Calculated properties

intermetallic Ba3Hg8Sn3 in C2/m; r2SCAN meta-GGA; theoretical band gap 0.0 eV
actinium cobalt oxide Ac3CoO6 in Cmc21; r2SCAN meta-GGA (remark: the magnetic order is undecided); largest atomic moment 2.71 μB; magnetisation 0.27 T; lead of parallel spins over the best other order 0.0 meV per magnetic atom
ScInS3 in Cmc21; HSE06+D3; theoretical least direct gap 2.75 eV; density 3.80 g/cm³; energy above competing phases 50 meV/atom
iron titanium tantalum oxide FeTiTaO6 in P42nm; r²SCAN+U; formation energy -2.8 eV per atom